Computed values

[r2SCAN] γ-Mg2SiO4, Co_Si defect, substitution level 1/8: lattice constant a = 8.094 Å, mean distance from the doped site to its 4 nearest neighbours = 1.806 Å, change in volume per atom = 1.198 %
[HISS] cubic CaTiF6 (Fm-3m), (0 0 1) surface plane, d_slab = 12.3 Å: ionization potential = 11.78 eV
[HSE06] rhombohedral Hf2GaC (R-3m), (11-20) surface plane, d_slab = 9.8 Å: work function = 3.41 eV
[PBEsol] monoclinic K2PbSn2Se4 (C2/m), Ge_Sn defect, substitution level 1/12: substitution energy = 0.29 eV
[PBEsol] trigonal Mg3RhAg2 (P-3m1), V_Rh (q = 0) defect, 48-atom host supercell, chemical potentials taken from the elemental phases: defect formation energy = 1.02 eV
[SevenNet-l3i5 (machine-learned potential)] rhombohedral Pt6S7O (R32): highest zone-centre vibration of the computed cell = 433.8 cm⁻¹
[PBEsol] tetragonal BaAg4Sb2 (P42/mnm): bulk modulus = 68 GPa
[r2SCAN] Rb2LiFeF6 (Fm-3m), Sn substituting for Fe, 1 in 4 (remark: doubtful: two programs disagree under PBEsol): substitution energy = 0.53 eV
[PBEsol] monoclinic NbWAl6 (C2/m): density of states within about 0.2 eV of the Fermi level = 0.431 states/eV per atom
[r2SCAN] orthorhombic Ta2WMo2 (Fmm2), (0 1 0) surface plane, d_slab = 9.1 Å: density of states within about 0.2 eV of the Fermi level = 0.694 states/eV per atom
[r2SCAN+rVV10] trigonal Ni2AuCuSn4 (P-3m1) (remark: doubtful: it includes the strain energy of another functional's geometry): energy of formation = -0.18 eV per atom
[PBEsol] monoclinic Pd3Au3InSb (Pm): mean distance from Pd to its 12 nearest neighbours = 2.884 Å, mean distance from Au to its 12 nearest neighbours = 2.892 Å
[MACE-MPA-0 (machine-learned potential)] hexagonal LaPtBi (P63mc) (remark: without LO-TO splitting): top optical phonon = 128 cm⁻¹
[HSE06] cubic Li3SrTa4O12 (Im-3), Au_Li defect, substitution level 1/6: substitution energy = 5.39 eV
[PBEsol] monoclinic CuAg2InP2O8 (C2/m): mean electron mass = 0.61 electron masses
[HSE06] Li2MgBr4 (Cmmm), Au substituting for Mg, 1 in 8: lattice constant a = 7.865 Å, lattice constant b = 10.96 Å, lattice constant c = 3.896 Å, mean distance from the doped site to its 6 nearest neighbours = 2.752 Å, change in volume per atom = 0.562 %
[PET-OMat-S (machine-learned potential)] hexagonal TiCr6P4 (P-6m2): shear modulus (Hill average) = 88.65 GPa, Young's modulus (Hill average) = 229.2 GPa, elastic constant C11 = 299.0 GPa, elastic constant C12 = 173.1 GPa, elastic constant C13 = 124.7 GPa, elastic constant C33 = 242.3 GPa
[SevenNet-l3i5 (machine-learned potential)] Sc3GeTe2 (Fddd), (010) surface, 8.5 Å film: surface energy = 0.39 J/m²
[HSE06] TaIrSi (Pnma), Bi substituting for Ir, 1 in 8: density of states within about 0.4 eV of the Fermi level = 0.283 states/eV per atom
[HSE06] monoclinic Co2AgCu2Al5 (Cm), (0 1 0) surface plane, d_slab = 4.0 Å (remark: doubtful: it includes the strain energy of another functional's geometry): surface energy = 1.48 J/m²
[r2SCAN+D3(BJ)-ATM] TiCuAl5 (R3m), Ge substituting for Al (site 4 of 5), 1 in 20: density of states within about 0.4 eV of the Fermi level = 0.542 states/eV per atom
[rVV10] hexagonal VSe2 (P63/mmc), Va_Se (q = 0) defect (site 2 of 2), 36-atom supercell: density of states within about 0.4 eV of the Fermi level = 0.642 states/eV per atom, spin polarisation near the Fermi level = 6.70 %, net spin moment of the cell = 8.77 μB, largest spin moment on one atom = 0.904 μB
[HSE06] triclinic LaMo11Ir4 (P1), far configuration (remark: doubtful: it includes the strain energy of another functional's geometry): interaction energy of the pair (negative for attraction) = -0.937 eV
[LDA] YZnPS, Se_S defect in a sheet, substitution level 1/8: electron affinity = 5.42 eV